Computed values

the gas-phase abstraction Co(tmeda)Cl2 + OH → Co(CH3N(CH2)CH2CH2N(CH3)CH3)Cl2 + H2O, tmeda: tetramethylethylenediamine; ωB97X-D3(BJ) (remark: spin-contaminated); Hirshfeld charge on the Co in the first product 0.19 e